Computed values

Calculations on LaSc3S4 in Pm-3m with HSE06 yield a bulk modulus B of 98 GPa.